Calculated properties

According to r2SCAN+rVV10, the (110) surface of AgCuZnGeTe4 in I-4 (ending in Te over ZnGe and, on the other side, ending in AgCuTe2 over Te) has a mean surface energy of 0.49 J/m² and a mean tensile surface stress averaged over directions of 0.7 N/m.
At the r2SCAN level, the (112) surface of BaPtSn3 in I4mm, No. 107 (Pt-terminated, with BaSn2 beneath and, on the other side, Sn-terminated, with BaSn2 beneath) shows a mean surface energy of 0.65 J/m² and a mean tensile surface stress averaged over directions of 0.4 N/m.
According to r2SCAN, the (110) surface of sigma-phase Ta2Al (terminated by TaAl (out of TaAl2), with Ta2Al2 beneath and, on the other side, terminated by Al (out of TaAl2), with Ta6Al2 beneath) has a mean surface energy of 2.51 J/m² and a mean tensile surface stress averaged over directions of 1.9 N/m.
According to r2SCAN, the (100) surface of LaRhIn5 in P4/mmm, No. 123 (terminated by 3 In, with LaRhIn2 beneath and, on the other side, LaRhIn2-terminated, with 3 In beneath) has a mean surface energy of 0.94 J/m² and a mean tensile surface stress averaged over directions of 1.3 N/m.